First-principles data

Task: estimate the transition-state theory on rev-vdW-DF2//r2SCAN+rVV10 result for H2O adsorbed on a full inhibitor layer of butyl(dimethylamino)dimethylsilane (bound by SiMe2(nBu)(NMe2) + H* → SiC6H15* + C2H7N; 2.5 per nm²) on amorphous HfO₂ with 6.7×10¹⁴ OH/cm² (1.19 nm² cell, gas at 10 Pa) (remark: r2SCAN+rVV10 missed its lab check on layers' densities and losses; one patch of a glass that a learned potential made).
Answer: log10 of the equilibrium fractional coverage of the molecular (non-dissociated) precursor state at 250 °C, ignoring its reactions -3.9